Formula, Space group, Functional, Average volume per atom [Å³/atom]
HfMoCSi, R3m, PBEsol, 14.0